{"compound": "orthorhombic ordered Ba₀.₂₅Ca₀.₇₅O", "space_group": "Cmmm", "method": "mBEEF", "enthalpy of formation [eV/atom]": -3.01}
{"compound": "rhombohedral CsIF₆", "space_group": "R3̄", "method": "rSCAN", "enthalpy of formation [eV/atom]": -2.01}
{"compound": "orthorhombic Ni₅Pt₂Co", "space_group": "Cmmm", "method": "PET-OMat-S (machine-learned potential)", "enthalpy of formation [eV/atom]": -0.07}
{"compound": "orthorhombic Hf₂ScAs", "space_group": "Cmcm", "method": "OFR2", "enthalpy of formation [eV/atom]": -0.68}
{"compound": "CuCdGaS3", "space_group": "Cm", "system": "P1 order with 57% unlike pairs", "method": "DFT (PBEsol)", "enthalpy of formation [eV/atom]": -0.59}
{"compound": "cubic Fe₄ReV", "space_group": "F4̄3m", "method": "BEEF-vdW", "remark": "doubtful", "enthalpy of formation [eV/atom]": 0.03}
{"compound": "monoclinic Mg₃Au₈", "space_group": "C2/m", "method": "r²SCAN+SOC", "remark": "doubtful: it includes the strain energy of another functional's geometry", "enthalpy of formation [eV/atom]": -0.43}
{"compound": "tetragonal Ni₃FeMn₂", "space_group": "P4/mmm", "method": "DFT (PBEsol)", "enthalpy of formation [eV/atom]": 0.01}